Crystal  Case  Theory  Remark  Final-state (screening) part of the Si 2p shift (relative to the mean line inside the Si without the defect) [eV]
HfO2/SiO2 on a (001)-oriented silicon substrate  Si atom (bonded to 4 O at 1.61 to 1.63 Å; 3.0 Å from the defect's centre; 1.1 Å into the amorphous SiO2 from the SiO2/HfO2 interface nearest the channel's upper face) at an O vacancy (charge 0; 0.9 Å into the amorphous SiO2 from the SiO2/HfO2 interface nearest the channel's upper face) in a stack  PBEsol ΔSCF on HSE06 geometries  atoms' shifts narrowly missed their lab check; one small model of the interface; includes a wider rearrangement of the stack; its carriers may lie in a trap of the stack's own; atoms move off their sites; a lower structure may be missing; the frozen core made Si's shifts 12% too large in test molecules; includes this model's interface dipole  2.01